Task: estimate the DFT (PBEsol) result for Se substituting for F in a sheet of uranyl difluoride (1 in every 14 substituted).
Answer: a-axis length 4.215 Å, z_max − z_min of the atomic positions 3.884 Å, average of the 6 shortest interatomic distances from the doping site 2.860 Å and relative change in area per atom 1.138 %

Q: What does r2SCAN meta-GGA give for Ga2Al3O8 (C2/m)?
A: The a-axis length is 9.745 Å, the cell length b is 5.712 Å, the unit-cell parameter c is 4.898 Å, the density ρ is 4.569 g cm⁻³, the mean NN distance is 1.859 Å and the angle between the a and c axes of the conventional cell is 111.7 °.

Task: estimate the r2SCAN meta-GGA result for In2MnTeO8 (Cmmm).
Answer: a-axis length 6.568 Å, cell length b 6.905 Å and unit-cell parameter c 6.194 Å

Task: estimate the r²SCAN+D3(BJ) result for Te substituting for Br in YClBr2 (C2/m) (1 in every 16 substituted).
Answer: a-axis length 7.127 Å, cell length b 11.99 Å, unit-cell parameter c 6.780 Å, average of the 2 shortest interatomic distances from the doping site 3.060 Å and relative change in mean atomic volume 0.736 %

Task: estimate the r2SCAN meta-GGA result for As substituting for Si in YSi2 (P6/mmm) (4.17% As).
Answer: a-axis length 4.091 Å, unit-cell parameter c 3.982 Å, average of the 3 shortest interatomic distances from the doping site 2.508 Å and relative change in mean atomic volume 0.561 %

Task: estimate the r2SCAN meta-GGA result for Co substituting for Zn in chalcopyrite zinc silicon arsenide (1 in every 8 substituted).
Answer: a-axis length 5.601 Å, unit-cell parameter c 10.90 Å, average of the 4 shortest interatomic distances from the doping site 2.392 Å and relative change in mean atomic volume -0.486 %

Q: What does DFT (PBEsol) give for Pd substituting for Ir in RuIr3 (P63/mmc) (1 in every 18 substituted)?
A: The a-axis length is 5.429 Å, the unit-cell parameter c is 4.358 Å, the average of the 12 shortest interatomic distances from the doping site is 2.716 Å and the relative change in mean atomic volume is 0.116 %.

Task: estimate the r2SCAN meta-GGA result for Cd substituting for Ga in a sheet of HgGaTeI (1 in every 9 substituted).
Answer: a-axis length 4.207 Å, z_max − z_min of the atomic positions 5.608 Å, average of the 4 shortest interatomic distances from the doping site 2.802 Å and relative change in area per atom 2.133 %